Computed values

| Compound | Theory | Hopping barrier [eV] |
|---|---|---|
| C hopping along O-Si⁴⁺-O in amorphous SiO2, model A (around 100: Si-O-Si 144° and 140°) at +0.2% strain | HSE06 (VASP, on relaxed structures, arrangements: 3, test path: True) | 2.52 |
| Si hopping along O-Si⁴⁺-O at a Si(001)/SiO2 interface, model A (around 17: Si-O-Si 142° and 165°) at +0.3% strain | r²SCAN (VASP, on a learned potential's structure) | 0.34 |
| gallium diffusion via Si⁰-Si³⁺-O in the rough Si(001)/SiO2 interface model (entry 2, d(Si-Si) = 2.27 Å, ∠Si-O-Si = 124°) with a net charge of +1 | HSE06 (VASP, on relaxed structures, cutoff ev: 520, spin orbit: False, test path: True) | 4.11 |
| Sb hopping along Si⁰-Si²⁺-O at a Si(110)/SiO2 interface, model A (entry 66: Si-Si 2.34 Å, Si-O-Si 151°) | r²SCAN (VASP, relaxed, force limit: 0.015, spin orbit: False) | 1.02 |